DFT results

## 3-cation-layer free-standing (0001) slab of hexagonal wurtzite GaN (P63mc), 2×2 slab model with a 35 Å² cross section, F⁻/H⁺ added to the positive/negative side, 3 per side
r2SCAN+rVV10 results
remark: not checked against measurements
projection of the mid-slab polar displacement onto its bulk direction, normalized by the bulk magnitude: 101 %
size of the in-plane polar shift between the cation and anion sublattices in the middle of the film: 0.000 angstrom
mid-film polar displacement δz (cations relative to anions, z toward the positive face): 0.647 angstrom

## freestanding (101)-oriented tetragonal ZrO₂ (P42/nmc) thin film with a thickness of 6 cation layers, planes indexed in a 3.6 Å × 3.6 Å × 5.2 Å cell, no surface passivation, 2 substitutional La (Zr site, top cation layer) and 1 vacant O site per 45 Å² cell
r2SCAN on r2SCAN+rVV10 geometries results
remark: not checked against measurements
ΔE_sol(La) (hex. La₂O₃ in, monoclinic ZrO₂ out): -0.936 eV per La
ΔE_vac(doped) − ΔE_vac(undoped) with ΔE_vac taken as dopant-side face minus far face: -0.43 eV